{"formula": "amorphous InGaZnO₄ cooled from the melt at 3 K/ps", "case": "O atom (bonded to 1 In, 1 Ga and 1 Zn; 3.62 Å from the defect) at interstitial H (charge +1; as a hydroxyl; nearest metals Zn at 2.4 Å, Zn at 2.5 Å, In at 2.6 Å, Ga at 2.9 Å and In at 3.0 Å)", "xc": "HSE06 on r2SCAN geometries", "remark": "such values missed their lab check; a learned potential made the glass; includes a lasting rearrangement of the glass", "oxygen-17 quadrupolar coupling C_Q [MHz]": 3.53}